DFT results

orthorhombic FeAl₃ (Cmcm, no. 63)
functional: r2SCAN
elastic constant (C11): 149 GPa
elastic constant (C12): 76.1 GPa
elastic constant (C13): 65.1 GPa
elastic constant (C22): 266 GPa
elastic constant (C23): 59.8 GPa
elastic constant (C33): 214 GPa